Computed values

[r²SCAN] Ti8Ge16O47Te(100) surface [P1]: surface energy γ = 0.63 J/m²
[r²SCAN] CaHf4N6(001) surface [P2/m]: surface energy γ = 0.98 J/m²
[r²SCAN] IrSiPo [P21/c], (100) surface: surface energy γ = 0.68 J/m²
[r²SCAN] GeSi2O6(20-21) surface [P3_2] (remark: may be polar): surface energy γ = 1.73 J/m²
[r²SCAN] BaBeGeO4(0001) surface [P31c] (remark: may be polar): surface energy γ = 1.08 J/m²
[r²SCAN] TlCuZn12S14(314) surface [P1]: surface energy γ = 0.54 J/m²
[r²SCAN] B2 RuGa(211) surface [Pm-3m]: surface energy γ = 2.16 J/m²
[r2SCAN+rVV10] CsAgHfTe2S(10-1) surface [P2_1/m]: surface energy γ = 0.34 J/m²